Simulation summary

Crystal	Symmetry	Case	Functional	Result
NbWSe2Te2	P3m1	-	HSE06 hybrid DFT	electronic DOS in a window of about ±0.2 eV centered on the Fermi energy 0.420 states/eV per atom
rhombohedral GeSi$_8$C	R3m	at 16 gigapascals	revTPSS	electronic DOS in a window of about ±0.2 eV centered on the Fermi energy 0.102 states/eV per atom
Cu2NiPbO4	P2/m	on the lattice of Cu2NiSnO4	PBEsol+SOC	electronic DOS in a window of about ±0.2 eV centered on the Fermi energy 0.141 states/eV per atom; largest on-site spin moment 1.450 Bohr magnetons; magnitude of the largest atomic orbital magnetic moment 0.114 Bohr magnetons
orthorhombic Ti$_2$BC	Amm2	-	rev-vdW-DF2	electronic DOS in a window of about ±0.2 eV centered on the Fermi energy 0.386 states/eV per atom; average band velocity magnitude at E$_F$ 4.085 10⁵ m/s